At the LDA level, a (100)-oriented ordered CdS<sub>0.6</sub>Te<sub>0.4</sub> surface in Imm2 (8.6 Å film) shows an electron affinity of 4.34 eV.
At the HSE06 level, a (010)-oriented ordered Sn<sub>0.25</sub>Si<sub>0.25</sub>Ge<sub>0.5</sub> surface in Pmc2<sub>1</sub> (21.3 Å film, hydrogen-capped) shows a calculated band gap of 0.70 eV.